Simulation summary

At the the study of doping limits (r2SCAN, against HSE06's band edges) level, BeZnSi₂As₄ (No. 82) shows an n-type doping limit below the conduction band minimum of 0.39 eV and a p-type dopability limit above the valence band edge of -0.22 eV.
At the the study of doping limits (r2SCAN+rVV10, against HSE06's band edges) level, Hg₂CdTe₂S (No. 36) shows an n-type doping limit below the conduction band minimum of -0.50 eV, a p-type dopability limit above the valence band edge of -0.08 eV and a larger of the doping-limit offsets EC − E_lim(n) and E_lim(p) − EV of -0.08 eV.
According to the study of doping limits (r2SCAN+rVV10, against HSE06's band edges), Pb₂O₃ (No. 14) has an n-type doping limit below the conduction band minimum of 0.19 eV and a p-type dopability limit above the valence band edge of 0.28 eV.
According to the study of doping limits (r2SCAN, against HSE06's band edges), Zn₂Sb₂O₇ (No. 15) has an n-type doping limit below the conduction band minimum of -0.47 eV.